Simulation summary

| Formula | Symmetry | Case | Functional | Result |
|---|---|---|---|---|
| BiNiO₃ (bismuth nickel oxide) | R3, No. 146 | 300 K | r2SCAN+U | phononic part of the thermal conductivity 5.3 W/m-K; κ_lat without phonon-isotope scattering 5.3 W/m-K; lattice thermal conductivity at a grain size of 100 nm 3.1 W/m-K; phonon thermal diffusivity 1.9 mm²/s; heat capacity at constant volume (Cv) 2.78 MJ/(m³ K); heat-capacity-weighted phonon–phonon linewidth in per cent of frequency 2.4 |
| ZnMnSi2O6 | C2/c | at 300 K | r2SCAN+U | median phonon group velocity (heat-carrying modes, minimum-κ direction) 2.6 km/s; median heat-carrier lifetime in the least thermally conductive direction 8.8 ps |
| 3R-calcium digermanide | R-3m, No. 166 | - | r²SCAN | resistivity ρ at 300 K 52.0 micro-ohm cm |
| PrOI (praseodymium oxide iodide) | P4/nmm, No. 129 | holes | r2SCAN + SOC | (S²σ/τ)_max at T = 300 K 10 ×10¹⁰ W/(m K² s); (S²σ/τ)_max at T = 600 K 26 ×10¹⁰ W/(m K² s); (S²σ/τ)_max at T = 900 K 41 ×10¹⁰ W/(m K² s) |